Relaxed structures from a DFT study of Al on Hf's site next to N on O's site in HfZrO4 (Pc); polar orthorhombic phase, Hf and Zr in alternate (001) planes, at a 3-fold site of O

They can include metastable forms, forms that only their symmetry keeps from distorting, and reference structures, such as a clean host or a free molecule. Many lattices were held, and may come from another functional. Learned potentials proposed many of the starting structures, and made any amorphous part.

A supercell with the defect (1 Al, 15 Hf, 1 N, 63 O and 16 Zr atoms, charge +3, net moment 1 μB), relaxed in r2SCAN:
96
Lattice="10.5309 0 -0.0159 -0.0154 5.0511 10.1562 5.2654 -10.1022 -0.008" pbc="T T T"
Hf 5.424 -8.902 0.018
Hf 10.703 -8.944 0.01
Hf 13.336 -6.216 -0.009
O 6.672 -5.237 1.219
O 9.313 -4.869 1.249
O 4.052 -4.819 1.244
O 1.404 -0.197 1.241
O 9.304 0.183 1.237
O 11.961 -5.239 1.255
O 6.67 -0.206 1.265
O 4.021 0.186 1.265
O 11.219 -7.945 1.829
O 13.908 -7.221 1.824
O 5.97 -2.894 1.791
O 11.255 -2.901 1.787
O 3.301 -2.186 1.793
O 8.61 -2.179 1.81
O 5.951 -7.962 1.89
O 8.545 -7.214 1.854
Zr 5.168 -6.165 2.379
Zr 10.379 -1.191 2.445
Zr 10.361 -6.237 2.52
Zr 7.742 -3.87 2.51
Zr 5.097 -1.202 2.518
Zr 2.484 1.119 2.492
Zr 7.747 1.176 2.524
Zr 13.015 -3.895 2.551
O 6.517 -5.31 3.8
O 11.722 -5.238 3.826
O 9.167 -4.762 3.822
O 1.266 -0.243 3.784
O 6.477 -0.195 3.818
O 3.848 0.192 3.821
O 9.14 0.175 3.804
O 3.911 -5.192 3.851
O 12.523 -7.902 4.346
O 9.737 -7.241 4.346
O 4.52 -2.281 4.304
O 7.194 -2.906 4.36
O 12.486 -2.926 4.39
O 9.915 -2.018 4.487
O 1.769 2.271 4.599
Al 10.553 0.201 5.016
Hf 8.169 -6.073 5.128
Hf 5.45 -3.922 5.075
Hf 10.702 -3.819 5.081
Hf 2.843 -1.202 5.07
Hf 7.991 -1.199 5.088
Hf 5.449 1.19 5.061
Hf 13.169 -6.175 5.167
N 0.635 2.035 5.271
O 14.535 -4.822 6.331
O 11.88 -0.26 6.282
O 6.676 -0.162 6.331
O 9.325 0.113 6.323
O 4.063 0.192 6.318
O 6.666 -5.225 6.35
O 11.899 -5.196 6.362
O 9.31 -4.833 6.356
O 0.775 2.295 6.591
O 6.007 2.224 6.829
O 8.671 2.866 6.801
O 5.926 -2.877 6.859
O 11.189 -2.902 6.933
O 8.533 -2.167 6.923
O 3.306 -2.121 6.92
O 3.347 2.875 6.895
Zr 10.357 -6.238 7.644
Zr 15.582 -6.138 7.637
Zr 12.979 -3.806 7.636
Zr 5.122 -1.181 7.622
Zr 2.516 1.128 7.585
Zr 7.766 1.184 7.583
Zr 7.712 -3.847 7.657
Zr 10.344 -1.22 7.664
O 6.446 -5.203 8.904
O 11.747 -5.231 8.901
O 9.094 -4.868 8.904
O 14.372 -4.85 8.878
O 6.503 -0.173 8.871
O 11.762 -0.176 8.868
O 3.851 0.206 8.881
O 9.126 0.2 8.887
O 1.829 2.236 9.281
O 7.156 2.213 9.389
O 4.512 2.863 9.445
O 9.777 2.857 9.393
O 7.145 -2.851 9.472
O 12.425 -2.851 9.466
O 4.542 -2.153 9.473
O 9.788 -2.193 9.482
Hf 8.071 -1.171 10.142
Hf 5.445 1.198 10.11
Hf 10.694 1.168 10.129
Hf 2.769 3.854 10.128
Hf 8.037 3.885 10.142

A supercell with the defect (1 Al, 15 Hf, 1 N, 63 O and 16 Zr atoms, charge +3, net moment 1 μB), relaxed in HSE06:
96
Lattice="10.5309 0 -0.0159 -0.0154 5.0511 10.1562 5.2654 -10.1022 -0.008" pbc="T T T"
Hf 5.423 -8.897 0.027
Hf 10.701 -8.939 0.021
Hf 8.086 -6.228 -0.005
Hf 13.335 -6.223 0.001
Hf 8.05 -1.17 -0.005
O 6.681 -5.228 1.227
O 4.063 -4.829 1.247
O 1.415 -0.188 1.246
O 9.314 0.172 1.243
O 11.97 -5.23 1.26
O 9.322 -4.883 1.255
O 6.679 -0.193 1.272
O 4.03 0.175 1.274
O 11.232 -7.928 1.817
O 8.559 -7.233 1.841
O 13.924 -7.236 1.813
O 5.983 -2.878 1.776
O 11.265 -2.886 1.771
O 3.314 -2.202 1.781
O 8.622 -2.193 1.796
O 5.968 -7.945 1.878
Zr 5.172 -6.158 2.381
Zr 10.358 -6.239 2.53
Zr 7.739 -3.866 2.519
Zr 5.095 -1.207 2.528
Zr 10.376 -1.194 2.453
Zr 2.486 1.113 2.493
Zr 7.742 1.179 2.533
Zr 13.01 -3.894 2.553
O 6.503 -5.288 3.799
O 3.895 -5.207 3.845
O 11.711 -5.227 3.829
O 9.154 -4.773 3.826
O 1.255 -0.235 3.783
O 6.464 -0.181 3.822
O 3.833 0.178 3.823
O 9.13 0.169 3.81
O 12.516 -7.889 4.331
O 9.728 -7.25 4.333
O 7.185 -2.889 4.34
O 4.512 -2.289 4.292
O 12.475 -2.917 4.371
O 9.903 -2.032 4.462
O 7.007 -7.808 4.587
Al 10.552 0.208 5.021
Hf 8.172 -6.074 5.143
Hf 5.452 -3.911 5.088
Hf 10.701 -3.814 5.087
Hf 2.84 -1.209 5.078
Hf 7.992 -1.201 5.099
Hf 5.447 1.194 5.072
Hf 13.164 -6.175 5.175
N 0.647 2.031 5.285
O 14.545 -4.831 6.335
O 11.891 -0.253 6.289
O 6.686 -0.148 6.338
O 9.332 0.097 6.33
O 4.07 0.184 6.325
O 6.678 -5.207 6.356
O 11.909 -5.184 6.37
O 9.322 -4.847 6.361
O 0.787 2.31 6.584
O 5.94 -2.856 6.847
O 6.019 2.243 6.816
O 8.678 2.856 6.79
O 11.203 -2.886 6.918
O 8.547 -2.188 6.906
O 3.318 -2.139 6.907
O 3.36 2.862 6.885
Zr 15.573 -6.14 7.644
Zr 12.975 -3.802 7.645
Zr 5.117 -1.18 7.631
Zr 2.514 1.131 7.596
Zr 7.763 1.191 7.592
Zr 10.357 -6.238 7.652
Zr 7.708 -3.845 7.669
Zr 10.342 -1.223 7.669
O 6.428 -5.193 8.904
O 11.731 -5.218 8.906
O 9.078 -4.883 8.906
O 14.355 -4.864 8.878
O 6.488 -0.16 8.873
O 11.748 -0.166 8.87
O 3.836 0.193 8.882
O 9.111 0.187 8.888
O 1.823 2.241 9.271
O 7.146 2.225 9.373
O 9.767 2.846 9.375
O 4.503 2.852 9.428
O 7.134 -2.84 9.457
O 12.414 -2.841 9.451
O 4.531 -2.167 9.456
O 9.776 -2.207 9.463
Hf 5.444 1.205 10.116
Hf 10.69 1.172 10.134
Hf 2.768 3.844 10.135

A supercell with the defect (1 Al, 15 Hf, 1 N, 63 O and 16 Zr atoms, charge +3, net moment 1 μB), relaxed in PBEsol:
96
Lattice="10.5309 0 -0.0159 -0.0154 5.0511 10.1562 5.2654 -10.1022 -0.008" pbc="T T T"
Hf 5.425 -8.901 0.016
Hf 10.705 -8.947 0.008
Hf 8.086 -6.225 -0.013
Hf 13.336 -6.218 -0.008
O 6.672 -5.235 1.224
O 4.051 -4.818 1.249
O 1.402 -0.196 1.246
O 9.304 0.183 1.243
O 11.961 -5.238 1.264
O 9.313 -4.871 1.258
O 6.669 -0.205 1.272
O 4.02 0.186 1.272
O 11.224 -7.94 1.823
O 13.914 -7.225 1.821
O 5.975 -2.889 1.788
O 11.26 -2.897 1.785
O 3.306 -2.189 1.79
O 8.617 -2.184 1.809
O 5.959 -7.954 1.879
O 8.552 -7.218 1.852
Zr 5.165 -6.161 2.376
Zr 10.377 -1.189 2.443
Zr 10.361 -6.235 2.519
Zr 7.739 -3.872 2.508
Zr 13.013 -3.894 2.549
Zr 5.095 -1.199 2.517
Zr 2.481 1.117 2.49
Zr 7.742 1.175 2.522
O 6.515 -5.307 3.799
O 11.72 -5.237 3.83
O 9.168 -4.756 3.825
O 1.274 -0.245 3.78
O 6.472 -0.194 3.821
O 3.848 0.196 3.824
O 9.125 0.168 3.802
O 3.909 -5.191 3.851
O 12.521 -7.902 4.341
O 9.737 -7.237 4.34
O 4.522 -2.277 4.298
O 7.197 -2.909 4.353
O 12.488 -2.929 4.386
O 9.928 -2 4.495
O 1.759 2.28 4.585
Al 10.55 0.188 5.018
Hf 8.172 -6.072 5.126
Hf 5.451 -3.922 5.071
Hf 10.704 -3.817 5.082
Hf 2.847 -1.201 5.068
Hf 7.987 -1.199 5.089
Hf 5.45 1.192 5.06
Hf 13.168 -6.175 5.169
N 0.635 2.029 5.272
O 14.534 -4.822 6.336
O 11.886 -0.263 6.298
O 6.673 -0.161 6.338
O 9.316 0.114 6.338
O 4.065 0.19 6.325
O 6.664 -5.227 6.355
O 11.896 -5.192 6.368
O 9.31 -4.835 6.364
O 0.779 2.298 6.586
O 6.012 2.228 6.827
O 8.671 2.865 6.804
O 5.931 -2.873 6.851
O 11.192 -2.9 6.934
O 8.537 -2.174 6.919
O 3.312 -2.128 6.916
O 3.352 2.866 6.888
Zr 10.352 -6.239 7.642
Zr 15.577 -6.137 7.634
Zr 12.976 -3.806 7.633
Zr 5.119 -1.181 7.62
Zr 2.514 1.123 7.589
Zr 7.762 1.181 7.585
Zr 7.707 -3.851 7.655
Zr 10.339 -1.221 7.667
O 6.444 -5.206 8.906
O 11.745 -5.235 8.904
O 9.092 -4.87 8.907
O 14.37 -4.85 8.879
O 6.501 -0.175 8.874
O 11.759 -0.178 8.875
O 3.849 0.203 8.884
O 9.122 0.199 8.894
O 1.83 2.232 9.275
O 7.157 2.209 9.386
O 4.51 2.863 9.437
O 9.778 2.859 9.388
O 7.146 -2.854 9.462
O 12.426 -2.856 9.46
O 4.542 -2.152 9.465
O 9.788 -2.193 9.477
Hf 5.446 1.198 10.108
Hf 10.694 1.169 10.13
Hf 2.769 3.853 10.127
Hf 8.039 3.884 10.141

A supercell with the defect (1 Al, 15 Hf, 1 N, 63 O and 16 Zr atoms, charge +3, net moment 1 μB), relaxed in RPBE:
96
Lattice="10.5309 0 -0.0159 -0.0154 5.0511 10.1562 5.2654 -10.1022 -0.008" pbc="T T T"
Hf 5.426 -8.904 0.009
Hf 10.706 -8.947 -0.001
Hf 13.338 -6.216 -0.016
O 6.663 -5.248 1.215
O 9.301 -4.858 1.248
O 4.04 -4.81 1.248
O 1.392 -0.21 1.239
O 9.293 0.192 1.233
O 11.95 -5.251 1.254
O 6.657 -0.22 1.262
O 4.009 0.197 1.261
O 11.209 -7.957 1.849
O 13.896 -7.213 1.845
O 5.96 -2.906 1.813
O 11.247 -2.914 1.814
O 3.291 -2.181 1.809
O 8.601 -2.17 1.834
O 5.937 -7.979 1.908
O 8.533 -7.202 1.877
Zr 5.166 -6.176 2.376
Zr 10.377 -1.188 2.437
Zr 10.359 -6.235 2.508
Zr 7.739 -3.877 2.5
Zr 13.018 -3.904 2.548
Zr 5.092 -1.199 2.506
Zr 2.479 1.119 2.485
Zr 7.746 1.171 2.513
O 6.525 -5.328 3.791
O 11.732 -5.256 3.817
O 9.179 -4.748 3.811
O 1.282 -0.253 3.775
O 6.483 -0.211 3.808
O 3.855 0.211 3.815
O 9.142 0.186 3.788
O 3.927 -5.188 3.85
O 4.54 -2.259 4.317
O 9.752 -7.225 4.356
O 12.512 -2.952 4.409
O 7.217 -2.932 4.379
O 7.282 2.174 4.371
O 9.942 -1.987 4.514
O 1.767 2.257 4.588
Al 10.549 0.192 5.005
Hf 5.452 1.189 5.049
Hf 8.167 -6.072 5.113
Hf 5.448 -3.926 5.064
Hf 10.706 -3.82 5.075
Hf 2.846 -1.2 5.063
Hf 7.988 -1.198 5.078
Hf 13.177 -6.184 5.159
N 0.607 2.051 5.25
O 6.652 -5.24 6.348
O 14.524 -4.813 6.329
O 11.872 -0.265 6.285
O 6.66 -0.176 6.328
O 9.31 0.138 6.321
O 4.053 0.202 6.315
O 11.887 -5.21 6.356
O 9.296 -4.819 6.353
O 0.752 2.286 6.584
O 5.997 2.211 6.849
O 8.662 2.875 6.825
O 5.913 -2.89 6.879
O 3.294 -2.11 6.943
O 8.521 -2.149 6.947
O 3.333 2.882 6.906
O 11.177 -2.916 6.956
Zr 10.352 -6.236 7.633
Zr 15.581 -6.133 7.629
Zr 7.709 -3.85 7.645
Zr 12.977 -3.812 7.625
Zr 5.12 -1.177 7.614
Zr 2.511 1.126 7.575
Zr 7.764 1.177 7.573
Zr 10.34 -1.213 7.653
O 6.461 -5.219 8.896
O 11.759 -5.249 8.889
O 9.106 -4.853 8.895
O 14.385 -4.833 8.87
O 6.515 -0.19 8.862
O 11.773 -0.19 8.861
O 3.861 0.224 8.873
O 9.139 0.217 8.879
O 1.842 2.22 9.286
O 7.177 2.188 9.407
O 9.798 2.877 9.409
O 7.169 -2.876 9.488
O 12.451 -2.878 9.483
O 9.815 -2.168 9.499
O 4.567 -2.127 9.493
O 4.531 2.883 9.458
Hf 8.073 -1.17 10.132
Hf 5.446 1.194 10.104
Hf 10.697 1.167 10.126
Hf 2.771 3.856 10.12
Hf 8.039 3.883 10.134
